compound  space group  system  functional  remark  result
AgC5O3NH4S  C2  holes  r2SCAN + spin-orbit coupling  The holes are so heavy that they may hop rather than move in bands, which the calculation assumes  Seebeck coefficient S at T = 900 K and doping concentration 1e+18 cm⁻³ 791 μV/K; Seebeck coefficient S at T = 900 K and doping concentration 1e+19 cm⁻³ 592 μV/K; Seebeck coefficient S at T = 900 K and doping concentration 1e+20 cm⁻³ 394 μV/K; Seebeck coefficient S at T = 900 K and doping concentration 1e+21 cm⁻³ 192 μV/K
Sc3IrO6  R-3  mobile electrons  HSE06 + spin-orbit coupling  -  Seebeck coefficient S at T = 900 K and doping concentration 1e+18 cm⁻³ -823 μV/K; Seebeck coefficient S at T = 900 K and doping concentration 1e+19 cm⁻³ -624 μV/K; Seebeck coefficient S at T = 900 K and doping concentration 1e+20 cm⁻³ -426 μV/K; Seebeck coefficient S at T = 900 K and doping concentration 1e+21 cm⁻³ -226 μV/K
BaSe2  C2/c  p-type carriers  HSE06 + spin-orbit coupling  -  Seebeck coefficient S at T = 900 K and doping concentration 1e+18 cm⁻³ 748 μV/K; Seebeck coefficient S at T = 900 K and doping concentration 1e+19 cm⁻³ 554 μV/K; Seebeck coefficient S at T = 900 K and doping concentration 1e+20 cm⁻³ 356 μV/K; Seebeck coefficient S at T = 900 K and doping concentration 1e+21 cm⁻³ 162 μV/K
TiO2-II  Pbcn  mobile electrons  HSE06 + spin-orbit coupling  -  Seebeck coefficient S at T = 900 K and doping concentration 1e+18 cm⁻³ -899 μV/K; Seebeck coefficient S at T = 900 K and doping concentration 1e+19 cm⁻³ -701 μV/K; Seebeck coefficient S at T = 900 K and doping concentration 1e+20 cm⁻³ -503 μV/K; Seebeck coefficient S at T = 900 K and doping concentration 1e+21 cm⁻³ -306 μV/K
AgBiSeS  P6_3mc  mobile electrons  r2SCAN + spin-orbit coupling  The undoped crystal's own electrons and holes change the coefficient by 10 μV/K or more up to 10¹⁸ per cm³ at 600 K and up to 10¹⁹ at 900 K, and the second set's often at heavier doping and lower temperature too. Those values hang on the gap, and on giving electrons and holes the same relaxation time. r2SCAN usually makes a gap too narrow. HSE06 gives these bands a gap of 0.85 eV  Seebeck coefficient S at T = 900 K and doping concentration 1e+18 cm⁻³ -230 μV/K; Seebeck coefficient S at T = 900 K and doping concentration 1e+19 cm⁻³ -282 μV/K; Seebeck coefficient S at T = 900 K and doping concentration 1e+20 cm⁻³ -160 μV/K; Seebeck coefficient S at T = 900 K and doping concentration 1e+21 cm⁻³ -64 μV/K
C14H28N2O12Zn  P-1  p-type carriers  r2SCAN + spin-orbit coupling  The holes are so heavy that they may hop rather than move in bands, which the calculation assumes  Seebeck coefficient S at T = 900 K and doping concentration 1e+18 cm⁻³ 756 μV/K; Seebeck coefficient S at T = 900 K and doping concentration 1e+19 cm⁻³ 558 μV/K; Seebeck coefficient S at T = 900 K and doping concentration 1e+20 cm⁻³ 359 μV/K; Seebeck coefficient S at T = 900 K and doping concentration 1e+21 cm⁻³ 154 μV/K
Ag2Al2Se3S  C2  electrons  HSE06 + spin-orbit coupling  -  Seebeck coefficient S at T = 900 K and doping concentration 1e+18 cm⁻³ -424 μV/K; Seebeck coefficient S at T = 900 K and doping concentration 1e+19 cm⁻³ -233 μV/K; Seebeck coefficient S at T = 900 K and doping concentration 1e+20 cm⁻³ -84 μV/K
LuBiO3  Pnma  p-type carriers  r2SCAN + spin-orbit coupling  -  Seebeck coefficient S at T = 900 K and doping concentration 1e+18 cm⁻³ 746 μV/K; Seebeck coefficient S at T = 900 K and doping concentration 1e+19 cm⁻³ 548 μV/K; Seebeck coefficient S at T = 900 K and doping concentration 1e+20 cm⁻³ 352 μV/K; Seebeck coefficient S at T = 900 K and doping concentration 1e+21 cm⁻³ 171 μV/K
palmierite-type Ba3Nb2O8  R-3m  p-type carriers  HSE06 + spin-orbit coupling  -  Seebeck coefficient S at T = 900 K and doping concentration 1e+18 cm⁻³ 865 μV/K; Seebeck coefficient S at T = 900 K and doping concentration 1e+19 cm⁻³ 667 μV/K; Seebeck coefficient S at T = 900 K and doping concentration 1e+20 cm⁻³ 468 μV/K; Seebeck coefficient S at T = 900 K and doping concentration 1e+21 cm⁻³ 270 μV/K
BaTaO2N  P4/mmm  p-type carriers  r2SCAN + spin-orbit coupling  The undoped crystal's own electrons and holes change the coefficient by 10 μV/K or more up to 10¹⁹ per cm³ at 900 K, and the second set's often at heavier doping and lower temperature too. Those values hang on the gap, and on giving electrons and holes the same relaxation time. r2SCAN usually makes a gap too narrow. HSE06 gives these bands a gap of 1.43 eV  Seebeck coefficient S at T = 900 K and doping concentration 1e+18 cm⁻³ 174 μV/K; Seebeck coefficient S at T = 900 K and doping concentration 1e+19 cm⁻³ 475 μV/K; Seebeck coefficient S at T = 900 K and doping concentration 1e+20 cm⁻³ 323 μV/K; Seebeck coefficient S at T = 900 K and doping concentration 1e+21 cm⁻³ 184 μV/K
Sr4PdO6  R-3c  mobile electrons  r2SCAN + spin-orbit coupling  -  Seebeck coefficient S at T = 900 K and doping concentration 1e+18 cm⁻³ -830 μV/K; Seebeck coefficient S at T = 900 K and doping concentration 1e+19 cm⁻³ -632 μV/K; Seebeck coefficient S at T = 900 K and doping concentration 1e+20 cm⁻³ -433 μV/K; Seebeck coefficient S at T = 900 K and doping concentration 1e+21 cm⁻³ -234 μV/K
Cd(CH4N2S)2(SCN)2·2H2O  P-1  p-type carriers  r2SCAN + spin-orbit coupling  The holes are so heavy that they may hop rather than move in bands, which the calculation assumes  Seebeck coefficient S at T = 900 K and doping concentration 1e+18 cm⁻³ 754 μV/K; Seebeck coefficient S at T = 900 K and doping concentration 1e+19 cm⁻³ 556 μV/K; Seebeck coefficient S at T = 900 K and doping concentration 1e+20 cm⁻³ 357 μV/K; Seebeck coefficient S at T = 900 K and doping concentration 1e+21 cm⁻³ 153 μV/K
InAl2As3  Cc  p-type carriers  HSE06 + spin-orbit coupling  -  Seebeck coefficient S at T = 900 K and doping concentration 1e+18 cm⁻³ 661 μV/K; Seebeck coefficient S at T = 900 K and doping concentration 1e+19 cm⁻³ 463 μV/K; Seebeck coefficient S at T = 900 K and doping concentration 1e+20 cm⁻³ 273 μV/K; Seebeck coefficient S at T = 900 K and doping concentration 1e+21 cm⁻³ 119 μV/K
Li2PtO3  C2/m  electrons  HSE06 + spin-orbit coupling  -  Seebeck coefficient S at T = 900 K and doping concentration 1e+18 cm⁻³ -771 μV/K; Seebeck coefficient S at T = 900 K and doping concentration 1e+19 cm⁻³ -572 μV/K; Seebeck coefficient S at T = 900 K and doping concentration 1e+20 cm⁻³ -376 μV/K; Seebeck coefficient S at T = 900 K and doping concentration 1e+21 cm⁻³ -194 μV/K
RbLi2(NH2)3  Cmcm  mobile electrons  r2SCAN + spin-orbit coupling  -  Seebeck coefficient S at T = 900 K and doping concentration 1e+18 cm⁻³ -546 μV/K; Seebeck coefficient S at T = 900 K and doping concentration 1e+19 cm⁻³ -349 μV/K; Seebeck coefficient S at T = 900 K and doping concentration 1e+20 cm⁻³ -166 μV/K
Cd4BeTe5  I-4  electrons  HSE06 + spin-orbit coupling  -  Seebeck coefficient S at T = 900 K and doping concentration 1e+18 cm⁻³ -374 μV/K; Seebeck coefficient S at T = 900 K and doping concentration 1e+19 cm⁻³ -190 μV/K; Seebeck coefficient S at T = 900 K and doping concentration 1e+20 cm⁻³ -74 μV/K